Calculations on the band of the Si-O stretch of OH bonded to Hf and Si (one mode per cell) at the reacting site after the step O-H* + O-Hf(OH)3* → (O)2Hf(OH)2* + H2O (earlier: HfCl4 binds at O-H and loses Cl as HCl, then H2O replaces the grafted group's Cl with OH, releasing HCl (three times)) on SiO₂ (amorphous, surface OH: 4.1 nm⁻²) (1.5 nm² supercell) with r2SCAN+rVV10 (remark: not checked against measurements; one small patch, and a learned potential made the glass; the product may have lower forms) yield an I_IR per cell (E ⊥ surface) of 6.6 km/mol.
Calculations on the band of the scissor of NH2 bonded to Si (6 modes per cell) at the reacting site before the step N-H* + HfCl4 → N-HfCl3* + HCl on β-Si₃N₄(10-10) covered with NH₂ (4.5 nm⁻²) and NH (4.5 nm⁻²) (1.3 nm² supercell) with rev-vdW-DF2 (remark: not checked against measurements) yield an I_IR per cell (E ⊥ surface) of 110 km/mol.
Calculations on the band of the Si-Si stretch of SiH3 bonded to Si (mixed with the motion of the slab's own bonds; one mode per cell) at the reacting site after the step SiH3CH3(g) → SiH3* + CH3* (at two bonded surface atoms (bare Si and bare Si)) on otherwise hydrogen-covered silicon (110) face (1.3 nm² supercell) with rev-vdW-DF2 (remark: not checked against measurements; the product may have lower forms; less sure, as it couples to atoms that were held) yield an I_IR per cell (E ⊥ surface) of 0.0 km/mol.